Computed values

At the DD-PBE0 on HSE06 geometries level, a Si–Zn defect pair (Si(Ga)–Zn(Ga)) in InGaZnO4 (indium gallium zinc oxide) in P2/m (S = 1/2 center in charge state +1, symmetry close to C1, host with ordered rows of Ga and Zn) shows a total spin-up minus spin-down population of the Ga atoms of -0.01 electrons, a total spin-up minus spin-down population of the In atoms of 0.00 electrons, a total spin-up minus spin-down population of the O atoms of 1.00 electrons, a total spin-up minus spin-down population of the Si atoms of 0.00 electrons and a total spin-up minus spin-down population of the Zn atoms of 0.01 electrons.
At the hybrid DFT (HSE06) level, Zn on Ga's site in beta-Ga2O3 in C2/m (charge 0, spin 1/2, on the Ga site with 4 O at a mean 1.84 Å, about Cs symmetry) shows a total spin-up minus spin-down population of the Ga atoms of -0.02 electrons, a total spin-up minus spin-down population of the O atoms of 1.00 electrons and a total spin-up minus spin-down population of the Zn atoms of 0.01 electrons.
At the hybrid DFT (HSE06) level, interstitial Ti (Ti(i)) in hexagonal GaN (+2 charge state, spin-1, near-C_3v symmetry) shows a total spin-up minus spin-down population of the Ga atoms of 0.18 electrons, a total spin-up minus spin-down population of the N atoms of 0.37 electrons and a total spin-up minus spin-down population of the Ti atoms of 1.45 electrons.